DFT results

| formula | theory | remark | result |
|---|---|---|---|
| cyclo[C(C(CH$_{2}$)(CH$_{3}$))CHCHC(CH$_{3}$)CHCH]_ad + O_ad → cyclo[C(C(CH)(CH$_{3}$))CHCHC(CH$_{3}$)CHCH]_ad + OH_ad on the (10$\bar{1}$1) surface of Ru | harmonic transition-state theory on r2SCAN+rVV10//rev-vdW-DF2 | the same calculation in rev-vdW-DF2 missed its lab check on barriers | log10 of the forward rate constant in s⁻¹ (200 °C, per site at unit coverages) -0.6; log10 of the forward rate constant in s⁻¹ (300 °C, per site at unit coverages) 1.9; log10 of the forward rate constant in s⁻¹ (400 °C, per site at unit coverages) 3.6; log10 of the backward rate constant in s⁻¹ (300 °C, per site at unit coverages) 4.3 |
| CHC(a) → CH(a) + C(a) on the molybdenum (111) surface | harmonic transition-state theory on rev-vdW-DF2 | this method missed its lab check on barriers | log10 of the forward rate constant in s⁻¹ (200 °C) -1.1; log10 of the forward rate constant in s⁻¹ (300 °C) 1.5; log10 of the forward rate constant in s⁻¹ (400 °C) 3.2; log10 of the backward rate constant in s⁻¹ (300 °C, per site at unit coverages) 4.9 |